Relaxed structures from a DFT study of interstitial H in amorphous In-Sn-Zn oxide (In:Sn:Zn = 3:1:2)

They can include metastable forms and reference structures, such as a clean host or a free molecule. Learned potentials proposed many of the starting structures, and made any amorphous part.

A periodic cell (HIn30O85Sn10Zn20, charge -1), relaxed in HSE06:
146
Lattice="12.3148 0 0 0 12.3148 0 0 0 12.3148" pbc="T T T"
In 2.958 10.474 0.131
O 11.028 11.564 0.098
In 3.569 3.926 0.156
In 7.804 2.572 0.338
Zn 11.434 2.727 0.426
O 1.474 11.876 0.527
Zn 1.838 1.516 0.567
O 10.243 8.439 0.746
O 2.176 5.327 0.769
In 9.968 5.494 0.764
Zn 6.603 10.874 0.797
O 6.17 1.423 0.936
O 11.949 4.614 0.864
O 8.223 6.612 0.961
Sn 6.659 5.349 1.093
O 6.583 8.928 1.113
O 8.937 0.951 1.247
O 5.003 4.265 1.527
Sn 11.949 8.012 1.609
Zn 8.555 8.363 1.774
O 11.623 1.53 1.929
O 7.935 4.018 2.008
Zn 2.729 6.842 1.966
O 2.063 2.711 2.14
In 12.268 11.848 2.06
In 5.026 7.878 2.156
O 2.918 9.972 2.173
In 0.97 4.487 2.474
O 10.802 6.561 2.494
O 12.04 9.81 2.561
O 6.289 11.389 2.734
O 1.133 7.576 2.889
In 6.139 1.204 2.968
Sn 9.893 1.32 2.969
O 8.766 9.74 3
O 6.165 6.163 3.051
In 4.328 10.914 3.286
In 4.595 4.712 3.504
O 2.659 5.369 3.575
O 1.35 12.08 3.642
O 4.239 0.632 3.812
In 2.359 1.603 3.847
O 10.135 3.092 3.786
O 10.825 12.117 3.825
In 1.598 9.507 3.878
O 8.057 1.362 3.976
O 5.863 3.054 3.98
In 8.126 3.817 4.049
O 5.214 9.014 4.008
In 10.413 10.088 4.209
In 7.161 10.001 4.311
O 0.117 4.849 4.381
In 10.833 6.25 4.563
Zn 6.284 6.77 5.032
O 3.168 10.619 5.017
O 3.386 2.997 5.229
O 9.11 5.305 5.205
O 0.73 1.949 5.261
In 1.78 6.214 5.278
O 2.567 8.124 5.343
O 7.547 8.101 5.252
O 10.428 8.175 5.254
O 0.068 10.068 5.271
Zn 11.413 3.15 5.372
O 5.169 5.201 5.532
O 8.815 10.501 5.644
In 0.426 12.144 5.625
Zn 8.251 1.59 5.915
O 5.718 10.804 5.885
Zn 4.053 12.213 5.946
Sn 5.338 3.142 6.007
Sn 4.213 9.218 6.019
O 7.349 3.389 6.064
O 0.026 6.682 6.391
O 9.876 2.581 6.565
In 1.917 3.143 6.65
Sn 8.921 8.675 6.58
O 5.155 7.627 6.747
Zn 12.135 8.64 6.664
O 5.093 1.285 6.799
O 2.182 0.074 6.872
In 8.836 4.539 7.149
O 0.05 3.762 7.199
O 2.401 5.305 7.201
O 11.252 12.029 7.178
Zn 4.4 5.769 7.332
Zn 6.987 11.303 7.277
O 8.028 0.674 7.59
O 8.465 6.981 7.782
O 4.853 3.732 7.892
O 10.464 9.072 7.893
O 7.632 9.532 7.923
O 3.79 10.02 7.882
In 10.029 1.124 8.095
Sn 0.026 5.516 8.116
O 0.799 9.784 8.086
In 6.558 7.803 8.349
O 10.375 5.223 8.401
Sn 2.192 11.203 8.52
In 4.188 1.768 8.679
O 2.318 2.694 8.653
Sn 11.388 10.713 8.733
O 7.982 3.92 8.966
O 5.553 6.118 8.991
O 12.069 7.189 9.144
O 6.553 11.493 9.297
Zn 7.18 1.027 9.386
Zn 2.614 4.925 9.369
In 9.952 7.212 9.398
O 0.542 12.231 9.394
O 3.626 12.272 9.443
O 10.815 2.371 9.508
In 0.543 2.392 9.65
O 9.793 11.669 9.656
In 6.052 4.184 9.798
O 2.526 6.919 9.847
Zn 8.058 10.3 9.791
O 0.718 4.614 9.939
In 4.808 10.532 9.857
O 5.677 2.04 10.094
O 5.743 8.66 10.117
In 9.656 3.997 10.195
In 1.094 8.416 10.202
O 2.407 10.113 10.391
O 8.705 8.526 10.514
O 11.738 9.756 10.47
O 4.073 4.71 10.628
In 4.385 6.982 10.675
O 8.385 1.479 10.864
O 10.128 5.868 11.016
Zn 0.265 11.995 11.284
O 0.38 1.81 11.599
Zn 10.181 9.541 11.585
Sn 9.371 0.047 11.748
O 6.982 4.239 11.712
Zn 0.669 5.635 11.735
Zn 7.203 7.991 11.719
Zn 4.98 1.002 11.762
O 3.359 2.014 11.874
O 8.154 10.835 11.863
O 4.872 11.311 11.974
O 3.854 8.584 12.12
O 9.723 3.478 12.245
O 5.777 6.675 12.181
O 0.606 7.579 12.214
H 4.784 8.827 12.236
